With PBEsol0+SOC, we obtain for Ca₂ScTaO₆ (I4/m) a calculated minimum vertical band gap of 5.863 eV. With PET-OMat-S (machine-learned potential), we obtain for AsTe (I4/mmm) a ΔE_f of 0.1 eV per atom. Calculations on Cd5STe4 (R3m) (-1.6% uniaxial strain along [1-100]) with Stillinger-Weber (force field) yield a cell volume per atom of 32 A^3/atom. With LAK, we obtain for ScGaAlN₃ (Imm2) (remark: doubtful: it includes the strain energy of another functional's geometry) a ΔE_f of -1.1 eV per atom.